First-principles data

Within DFT-r2SCAN, the (1 0 1̄) facet of CoSi (No. 14) (no spin) is found to have an E_vac − EF of 4.85 eV. In experiments on CoSi (P213), the work function is 4.87 eV (polycrystal). TiGeNOF₉ (No. 198) (start: r²SCAN) was studied in GW (G0W0@r2SCAN), where its computed band gap equals 7.74 eV. Within DFT-r2SCAN, Au₅BO₄ (No. 13) is found to have a heat of formation of -0.63 eV per atom. NiY₂SiO₆ (No. 15) was studied in r2SCAN+U, where its maximum atomic magnetic moment μ_max equals 1.63 Bohr magnetons, its net magnetization equals 0.00 T and its ferromagnetic stabilization energy relative to the lowest competing magnetic order equals -47 meV per magnetic atom. Within DFT-r2SCAN, Co2PdAl4 (I4/mmm) is found to have a maximum atomic magnetic moment μ_max of 1.02 Bohr magnetons, a net magnetization of 0.00 T, a spin polarization ratio at the Fermi energy (absolute value) of 0.00 % and a ferromagnetic stabilization energy relative to the lowest competing magnetic order of -28 meV per magnetic atom. Within r2SCAN+rVV10, Sn₂HgCu₂O₄ (No. 10) is found to have a cell volume per atom of 17.9 Å3/atom. Co₃CuO₄ (No. 139) was studied in r2SCAN+U, where its net magnetization equals 0.00 T, its spin polarization ratio at the Fermi energy (absolute value) equals 0.00 % and its ferromagnetic stabilization energy relative to the lowest competing magnetic order equals -38 meV per magnetic atom. CoLaGe (No. 129) (no spin) was studied in DFT-r2SCAN, where its heat of formation equals -0.54 eV per atom.